First-principles data

formula & space group & case & functional & remark & result \\
\hline
clean TiN(100) surface & - & reaction [C2H3O2]* + Mo(C6H6)2 → [C2H3O2]Mo(C6H6)* + C6H6 at a full inhibitor layer of acetic acid (bound by AcOH → C2H3O2* + ½ H2; 5.6 per nm²), 1.78 nm² cell, gas at 10 Pa & transition-state theory on r²SCAN+rVV10 & not checked against measurements; a structure isn't fully relaxed; from a constrained structure, not a true saddle; with estimated vibrations & log10 of the net rate per site in s⁻¹, ignoring competing reactions (150 °C) -37.1; log10 of the net rate per site in s⁻¹, ignoring competing reactions (250 °C) -30.0; log10 of the net rate per site in s⁻¹, ignoring competing reactions (350 °C) -25.1 \\
am-InGaZnO4 & - & O atom (bonded to 2 In and 2 Ga; 3.61 Å from the defect) at an O vacancy holding one H (charge -1; as H on metal; the missing O was bonded to 3 In and 1 Ga; nearest metals In at 1.6 Å, In at 1.8 Å, In at 2.2 Å, Zn at 3.5 Å and Ga at 3.6 Å) & HSE06 on r²SCAN geometries & such values missed their lab check; a learned potential made the glass; metals trap two of the electrons, and in HSE06 such forms are almost never as stable as charge +1; the sign means little, as η is near 1 & quadrupole coupling C_Q of ¹⁷O 1.41 MHz \\
a-In-Zn-O (cation ratio In:Zn = 1:5) & - & O atom (neighbours Zn at 1.93 Å (which has 4 O), In at 2.09 Å (5 O), In at 2.13 Å (4 O), Zn at 2.35 Å (5 O); 3.63 Å from the defect) at an O vacancy holding one H (charge 0; as H on metal; the missing O was bonded to 2 In and 1 Zn; nearest metals In at 2.3 Å, Zn at 2.5 Å, Zn at 2.6 Å, In at 2.7 Å and In at 2.8 Å) & r²SCAN & not checked against measurements; a learned potential made the glass; the structure isn't a minimum in HSE06; this form is never the stable one in HSE06 & isotropic ¹⁷O hyperfine coupling -41.0 MHz; principal ¹⁷O hyperfine value (smallest in size) -31.2 MHz; principal ¹⁷O hyperfine value (middle in size) -31.4 MHz; principal ¹⁷O hyperfine value (largest in size) -60.3 MHz \\
gas-phase electron-impact dissociative ionization SnF4(C2H4) + e⁻ → C2H4⁺ + SnF4 + 2e⁻ & - & - & r²SCAN-D4//ωB97X-D3(BJ) & not checked against measurements & thermochemical threshold energy at 0 K 10.59 eV \\
the reaction COOH* → CO2* + H* on Rh(111) & - & - & optB88-vdW//rev-vdW-DF2 & not checked against measurements & reaction energy (each species adsorbed separately) 0.09 eV \\
t-tellurium & - & substitutional B dopant (B_Te) & HSE06 & an unsure finite-size correction; spin-orbit coupling matters here, and is left out; this method missed its lab check & transition level above valence band (-1/-3) 0.38 eV; transition level below conduction band (-1/-3) 0.34 eV \\
single Mo adatom on 1 ML pseudomorphic Rh/Cu(111) & - & - & PBEsol & not checked against measurements; the added element's arrangement is assumed & hopping diffusion barrier in the easiest direction 0.300 eV \\
AsOI⁺ formation from gaseous AsO2I⁺ by neutral loss of O & - & - & ωB97M-V//ωB97X-D3(BJ) & not checked against measurements & dissociation energy at 0 K 1.46 eV \\
Al(N(CH3)2)(CH3)2 adsorbed on Mo(110) & - & - & optB88-vdW//rev-vdW-DF2 & the same calculation in rev-vdW-DF2 missed its lab check on binding energies; some starts fell apart, so it may be short-lived & harmonic free energy of adsorption at 10 Pa (200 °C) -0.97 eV; harmonic free energy of adsorption at 10 Pa (300 °C) -0.66 eV; harmonic free energy of adsorption at 10 Pa (400 °C) -0.36 eV \\
pentatitanium trisilicide & P6_3/mcm & Na dissolved, rich limits set by the pure elements or spontaneous vacancies, ignoring other compounds & PBEsol on r²SCAN geometries & the same calculation in r2SCAN missed its lab check & equilibrium activation energy of diffusion by Ti vacancies, from its most stable site (Ti-rich) 5.58 eV; equilibrium activation energy of diffusion by Ti vacancies, from its most stable site (Si-rich) 4.23 eV \\
the first transition state in the aqueous cleavage of the Si-Sn bond of SiH2(OH)-SnH3 (a cluster model of SiGeSn) by water & - & 3 further explicit waters, in pure water, direct path with no adduct; at this point: Si-O forms, Si-Sn breaks and H transfer & ωB97M-V/SMD//B3LYP-D4 & - & Si-Sn Wiberg bond order (bond to the leaving group) 0.13; intrinsic atomic orbital charge on the central Si 1.34 e; intrinsic atomic orbital charge on the leaving Sn -0.20 e; Si-O Wiberg bond order (forming bond) 0.63 \\
the gas-phase reaction Al(CH3CH(CH2)CH3)2F → AlH(CH3CH(CH2)CH3)F + CH3C(CH2)CH3 & - & - & transition-state theory on r²SCAN-D4//PBE0-D3(BJ) with Lindemann falloff & the same calculation in ωB97M-V missed its lab check on main-group rates; the saddle lies below the separated products & log10 of the rate constant in s⁻¹ (300 °C, in 100 Pa of N2) 3.8 \\
the gas-phase dissociative electron attachment e⁻ + Te(SMe)2 → Te(SMe)⁻ + SMe & - & - & PBE0-D3(BJ)//ωB97X-D3(BJ) & not checked against measurements & thermochemical threshold energy at 0 K 0.27 eV \\
S + Au system (two neutral atoms in free space) & - & lowest electronic state found, classical scattering by the repulsive part of the potential, by centre-of-mass energy & scalar-relativistic r²SCAN & not checked against measurements & momentum-transfer cross section (at 100 eV) 4.07 Å²; momentum-transfer cross section (at 300 eV) 2.60 Å²; momentum-transfer cross section (at 1000 eV) 1.42 Å²; momentum-transfer cross section (at 3000 eV) 0.722 Å² \\
NiSi2 & Fm-3m & free-standing 4.04 nm thick (111) film, 39 atomic layers, both faces Si-terminated and cut 0.78 Å above the next Ni layer, 300 K, current along [10-1], by projection on atomic spheres & r²SCAN & - & share of the ballistic conductance (layer 25 from the top, Si) 1.3 %; share of the ballistic conductance (layer 26 from the top, Ni) 4.7 %; share of the ballistic conductance (layer 27 from the top, Si) 1.4 %; share of the ballistic conductance (layer 28 from the top, Si) 1.4 %; share of the ballistic conductance (layer 29 from the top, Ni) 5.0 %; share of the ballistic conductance (layer 30 from the top, Si) 1.4 % \\
the aqueous cleavage of the Si-H bond of Si-H at a corner of a ten-atom cage cut from silicon and capped with H, as on a (111) face (a cluster model of silicon) by HF & - & 3 further explicit waters, etchant at 1 mol/L, direct path with no adduct & ωB97M-V/SMD//B3LYP-D4 & this method missed its lab check & electronic energy of the reactant complex relative to the separated reactants -22.2 kJ/mol; electronic energy of the transition state relative to the separated reactants (Si-F forms, Si-H breaks and 3 H transfers) 92.3 kJ/mol; electronic energy of the product complex relative to the separated reactants -47.6 kJ/mol \\
aqueous-phase reaction of HF with the cyclic silicon nitride cluster Si(NH2)2NH(SiH2NH) that breaks the Si–N bond of Si(NH2)2-NH & - & 3 further explicit waters, etchant at 1 mol/L, associative path & LC-ωPBE-D3(BJ)/SMD//B3LYP-D4 & this method missed its lab check & Gibbs energy of the product complex relative to the separated reactants (25 °C) -144.3 kJ/mol \\
clean SrO-terminated (001) surface of tetragonal SrTiO3 & - & etch step CH3Cl(g) → CH3 (on 1 O and 1 Sr) + Cl (on 2 Sr) (CH3Cl breaking its C-Cl bond), 1.21 nm² cell & transition-state theory on HSE06-D3(BJ)//r²SCAN+rVV10 & not checked against measurements & log10 of the rate of crossing the barrier in s⁻¹ (from the gas at 1 Torr, per free site, 25 °C) -10.0; log10 of the rate of crossing the barrier in s⁻¹ (from the gas at 1 Torr, per free site, 250 °C) -4.8; log10 of the rate of crossing the barrier in s⁻¹ (from the gas at 1 Torr, per free site, 600 °C) -1.8; log10 of the rate constant of crossing the barrier in s⁻¹ (from the adsorbed state, 25 °C) -8.3; log10 of the rate constant of crossing the barrier in s⁻¹ (from the adsorbed state, 250 °C) 0.5; log10 of the rate constant of crossing the barrier in s⁻¹ (from the adsorbed state, 600 °C) 5.2 \\
surface-bound CH2C(C)N on aluminum-terminated Al3Ta(110) & - & - & RPBE//rev-vdW-DF2 & the same calculation in rev-vdW-DF2 missed its lab check & formation energy (against CH4(g), NH3(g) and H2(g)) 5.05 eV \\
clean RuAl(110) surface & - & surface Al atom (bonded to 6 Ru and 2 Al, and to O of the adsorbate; level with the adsorbate-free surface's top heavy atom) beside reacted MoO2Cl2 (split into Cl2MoO (on Al and Ru) and O (on Al and Ru)), coverage 1.00 per nm² & r²SCAN ΔSCF on r²SCAN+rVV10 geometries & its lab check passed, but had no case like this; its calibration, in a metal, may not carry over; other products may be lower & core-level Al 2p3/2 binding energy (from the Fermi level, calibrated to one measured line) 72.06 eV \\
Pca2_1 HfO2 (001) slab in vacuum (6 cation layers) & - & polar axis c, in-plane lattice relaxed, with areas as cut, with 1 × (OH⁻ added on the positive face and H⁺ added on the negative face) per 26 Å² cell & r²SCAN+rVV10 & not checked against measurements & mean bond length in cation layer 1 (counted from the polarization's positive face) 2.077 Å; mean bond length in cation layer 2 (counted from the polarization's positive face) 2.132 Å; mean bond length in cation layer 3 (counted from the polarization's positive face) 2.129 Å; mean bond length in cation layer 4 (counted from the polarization's positive face) 2.129 Å; mean bond length in cation layer 5 (counted from the polarization's positive face) 2.129 Å; mean bond length in cation layer 6 (counted from the polarization's positive face) 2.094 Å \\
monoclinic zirconium(IV) oxide & P2_1/c & C on the O site (C_O), charge -2, on the O site with 4 Zr at 2.15 to 2.27 Å & r²SCAN & such values missed their lab check & initial-state O 1s binding-energy shift from the perfect crystal (one atom 2.6 Å from the defect's centre) -0.56 eV; initial-state O 1s binding-energy shift from the perfect crystal (one atom 2.7 Å from the defect's centre, the lower in value of 2 sorts there) -0.47 eV; initial-state O 1s binding-energy shift from the perfect crystal (one atom 2.7 Å from the defect's centre, the higher in value of 2 sorts there) -0.41 eV; initial-state O 1s binding-energy shift from the perfect crystal (mean over 2 atoms 2.8 Å from the defect's centre) -0.41 eV; initial-state O 1s binding-energy shift from the perfect crystal (mean over 2 atoms 3.0 Å from the defect's centre) -0.36 eV; initial-state O 1s binding-energy shift from the perfect crystal (one atom 3.1 Å from the defect's centre) -0.40 eV \\
AlN(0001) surface terminated by NH2 on three quarters of the top Al and by NH3 on the remaining quarter & - & dichlorobis(cyclopentadienyl)hafnium adsorbed, 1.00 nm² cell, gas at 10 Pa & transition-state theory on HSE06-D3(BJ)//r²SCAN+rVV10 & not checked against measurements; the polar slab has an unscreened field & log10 of the equilibrium fractional coverage by the intact molecule, ignoring reactions (250 °C) -6.6 \\
H-Ge(110) surface with each top Ge atom singly terminated & - & etch step (*Ge)(*GeH)2GeF + HF(g) + NH3(g) → (*Ge)(*GeH)GeF2 + *GeH2 + NH3(g) (HF breaking the Ge-Ge chain bond, with NH3 as the proton's relay), 1.36 nm² cell & r²SCAN+rVV10 & its k-points omit Γ, so the gap may be too wide & lowest unoccupied level of the slab (after the step, with any gaseous product gone, relative to vacuum) -3.22 eV \\